First-principles data

formula & space group & system & theory & formation energy at the VBM for charge state +1 [eV] & formation energy at the VBM for charge state 0 [eV] & formation energy at the VBM for charge state -1 [eV] \\
\hline
Cu2CdGeTe2S2 & C2 & Mg on Cu's site, in the growth that favours it most & r2SCAN with HSE06 band edges & 0.30 & 1.34 & 2.89 \\